amorphous InGaZnO₄, O atom (of a hydroxyl; neighbours Zn at 1.96 Å (which has 4 O), Ga at 2.01 Å (4 O); H at 0.980 Å; 0.98 Å from the defect) at interstitial H (charge -1; as a hydroxyl; nearest metals Ga at 2.6 Å, Zn at 2.6 Å, Zn at 2.7 Å, In at 3.0 Å and Ga at 3.2 Å)
functional: r2SCAN
remark: such values missed their lab check; a learned potential made the glass; it may ionize in a larger cell; metals trap two of the electrons, and in HSE06 such forms are almost never as stable as charge +1; includes a lasting rearrangement of the glass
¹⁷O QCC (C_Q): 6.41 MHz
η (EFG): 0.80